Computed values

Task: estimate the HSE12 result for substitutional Sb on the Hg site (Sb(Hg)) in Mg2CdHgSe4 in P1 (1/4 substitution) (remark: doubtful).
Answer: calculated widest gap in the density of states around EF 1.427 eV

Q: What does r²SCAN+SOC give for Nb substituting for Zr in HfZrTi2Si8 in Pmm2 (1 in 4)?
A: The density of states N(E) averaged over approximately EF ± 0.4 eV is 0.278 states/eV per atom.

Q: What does r²SCAN+rVV10 give for the (010) surface of MnPt2Zn8 in Immm (3.5 Å thin film) (remark: not the ground state; doubtful)?
A: The spin polarisation in the vicinity of the Fermi level is -28.60 %.

Q: What does PBEsol give for InMnF3 in C2/m (remark: not the ground state; doubtful: it relaxed to a cell whose proportions differ from the given one's by over 8%)?
A: The lowest ω_opt(Γ) (< 0 if imaginary) is 18.35 1/cm.

Task: estimate the r2SCAN result for MgCdHg2Te4 in R3m.
Answer: lattice parameter a 4.633 angstrom and lattice constant c 45.19 angstrom

Task: estimate the GAM result for substitutional Te on the S site (Te(S)) (next to 2 Cu and 2 Ge) in copper germanium sulphide in Imm2 (1/15 substitution) (remark: doubtful: it includes the strain energy of another functional's geometry).
Answer: ΔE_sub 0.65 eV

Q: What does r²SCAN+D3(BJ) give for InSe3 in P1?
A: The conduction-band effective mass is 0.30 mₑ.

Q: What does r²SCAN+rVV10 give for a neutral F vacancy (site 3 of 3) in CrF5 in C2/c (36-atom cell, Cr-rich)?
A: The formation enthalpy is -1.88 eV.

Q: What does r2SCAN give for Li4Ta7Nb5O32 in P1 (remark: doubtful)?
A: The harmonic average of the effective mass of holes over crystal directions is 2.260 mₑ.

Task: estimate the r2SCAN result for Mg2Cd2S3Te in P3m1.
Answer: conduction-band effective mass 0.22 mₑ

Task: estimate the r2SCAN result for the (110) surface of Fe3AlSi2 in P4/mmm (5.8 Å film) (remark: doubtful).
Answer: density of states N(E) averaged over approximately EF ± 0.2 eV 0.568 states/eV per atom, spin polarisation in the vicinity of the Fermi level -56.99 % and maximum site-projected spin moment 2.454 μ_B

Q: What does r²SCAN+rVV10 give for yttrium at the manganese position in Heusler MnCo2Ge (substitution level 1/8)?
A: The ΔE_sub is 1.34 eV.

Task: estimate the HSE06 result for a (0001) surface slab of Co2Si3 (about 9 Å thick, with germanium in place of the outermost silicon).
Answer: calculated band gap 0.00 eV

Task: estimate the HSE06 result for a neutral C vacancy (next to 1 Mo and 3 Ti) in TiMo2SiC4 in P3m1 (32-atom cell) (remark: doubtful: the cell, or its vacuum, may be too small for this result).
Answer: density of states N(E) averaged over approximately EF ± 0.4 eV 0.175 states/eV per atom

Task: estimate the r2SCAN result for Mg2Rh in P-62m.
Answer: density of states N(E) averaged over approximately EF ± 0.4 eV 0.322 states/eV per atom

Task: estimate the HSE03 result for a neutral Mg vacancy (V(Mg)) (site 2 of 4) in Mg3Pd in P63cm (24-atom supercell).
Answer: density of states N(E) averaged over approximately EF ± 0.4 eV 0.392 states/eV per atom

Task: estimate the LDA result for the (110) surface of MgRhCoSi in F-43m (6.2 Å film).
Answer: WF 4.49 eV

Q: What does HSE06 give for the (11-20) surface of MoPd3 in R-3m (11.0 Å film)?
A: The WF is 4.44 eV.

Q: What does MS0 give for substitutional Ga on the B site (Ga(B)) in LaRu2In2B in P4/mmm (1/4 substitution) (remark: doubtful: it includes the strain energy of another functional's geometry)?
A: The ΔE_sub is -0.22 eV.

Q: What does PBEsol give for a (001) film of LaRuIn4 (about 15 Å thick (on the ordered crystal's own axes), with Sn for the outermost In)?
A: The calculated band gap is 0.00 eV.

Q: What does r²SCAN+SOC give for substitutional Nb on the W site (Nb(W)) (next to 8 V) in V5W4 in P-3m1 (1/16 substitution) (remark: doubtful: it includes the strain energy of another functional's geometry)?
A: The ΔE_sub is 0.35 eV.

Q: What does SCAN+rVV10 give for substitutional Be on the Cu site (Be(Cu)) in chalcopyrite-type CuPN2 (1/8 substitution)?
A: The calculated widest gap in the density of states around EF is 1.647 eV and the calculated occupied-unoccupied gap is 0.000 eV.

Q: What does PBEsol give for the (11-20) surface of Pt2Pd7 in P-31m (9.5 Å thin film)?
A: The E_surf is 1.96 J m-2.

Q: What does r2SCAN give for substitutional Br on the Te site (Br(Te)) in Hf5Te4 in I4/m (1/12 substitution)?
A: The ΔE_sub is 0.77 eV.

Q: What does r²SCAN+SOC give for LaSc5Zn4 in P4/mmm?
A: The density of states N(E) averaged over approximately EF ± 0.2 eV is 0.888 states/eV per atom.

Q: What does r²SCAN+rVV10 give for a neutral O vacancy (site 2 of 4) in AgNiSO4F in P-1 (32-atom cell)?
A: The cell spin magnetic moment is 0.000 μ_B and the maximum site-projected spin moment is 1.719 μ_B.

Q: What does TM give for substitutional Pd on the Al site (Pd(Al)) (next to 8 Al and 4 Ti) in HfGa2-type TiAl2 (dopant: Pd, 12.5%)?
A: The density of states N(E) averaged over approximately EF ± 0.4 eV is 0.546 states/eV per atom.

Task: estimate the LDA result for substitutional Mo on the Te site (Mo(Te)) in InSiTe3 in P-31m (1/18 substitution) (remark: doubtful: the moment doesn't fit the electron count, so bands are partly filled on this k-mesh).
Answer: cell spin magnetic moment 2.123 μ_B and maximum site-projected spin moment 1.392 μ_B

Task: estimate the SevenNet-l3i5 (machine-learned potential) result for Nb2PdSi2 in P4/mbm (remark: doubtful: it relaxed to a cell whose proportions differ from the given one's by over 8%).
Answer: cell volume per atom 15.4 Å³ per atom

Q: What does PBEsol give for the (100) surface of Ti3GaAl2 in C2/m (4.2 Å thin film)?
A: The E_surf is 2.30 J m-2.

Q: What does rev-vdW-DF2 give for neutral Hf on the Sb site (Hf(Sb)) in Hf2CSb in P63/mmc (32-atom supercell)?
A: The density of states N(E) averaged over approximately EF ± 0.4 eV is 0.534 states/eV per atom.

Task: estimate the HSE06 result for the (001) surface of TaV2Si6 in C222 (12.8 Å film) (remark: doubtful: it includes the strain energy of another functional's geometry).
Answer: E_surf 2.44 J m-2